Crystal; Space group; Case; Method; Remark; Result
TaW8; I4/mmm; -; DFT-LDA; doubtful: it includes the strain energy of another functional's geometry; formation energy -0.03 eV/atom
ZnYGe; P6_3/mmc; Al(Zn), 1 in 12; DFT (r2SCAN); -; "lattice constant a 4.188 Å; lattice constant c 15.93 Å; mean distance from the doped site to its 3 nearest neighbours 2.468 Å; change in volume per atom 0.186 %"
InTeS(001) surface; Cmcm; 14.2 Å film; DFT (r2SCAN); -; density of states within about 0.2 eV of the Fermi level 0.265 states/eV per atom
Ba4SnGeO8; Pm; -; GAM; doubtful: it includes the strain energy of another functional's geometry; formation energy -2.12 eV/atom
nickel tungstate; P2/c; C(O) (next to 2 Ni and 1 W), 1 in 16; hybrid DFT (HSE06); not the ground state; "lattice constant a 4.626 Å; lattice constant b 5.698 Å; lattice constant c 4.922 Å; mean distance from the doped site to its 3 nearest neighbours 1.984 Å; change in volume per atom 1.071 %"
Ga3RhCa(100) surface; I4mm; 8.4 Å film; hybrid DFT (HSE06); doubtful: it includes the strain energy of another functional's geometry; surface energy 0.90 J/m2
ZrMnLi2Se4; P2/m; neutral v(Zr), 32-atom cell; DFT (PBEsol); not the ground state; "density of states within about 0.4 eV of the Fermi level 0.269 states/eV per atom; spin polarisation near the Fermi level 73.62 %; net spin moment of the cell 16 μB; largest spin moment on one atom 3.713 μB"
ZnAl2Se3Te; P1; -; hybrid DFT (HSE06); -; "lattice constant a 5.707 Å; lattice constant b 5.742 Å; lattice constant c 6.785 Å"
Cu5Pd5Y2; Pmmm; -; mBEEF; -; density of states within about 0.4 eV of the Fermi level 0.318 states/eV per atom
TaHf2Mg3N6(100) surface; C2/m; 19.9 Å film; DFT (PBEsol); -; calculated band gap 0.00 eV
ordered W0.6Mo0.4S1.2Se0.8; Cm; nanosheet, 2 layers; HISS; -; ionization energy 5.82 eV
ordered SrSnSe0.5S1.5; Cm; -; DFT (r2SCAN); -; volume 27.6 Å³/atom